First-principles data

Task: estimate the PBEsol result for a neutral Ag vacancy defect in tetragonal KAgF4 (I4/mcm) (simulation box of 24 atoms).
Answer: mean radial displacement of the defect's first coordination shell (positive outward) 0.157 Å and maximum host-atom displacement 0.672 Å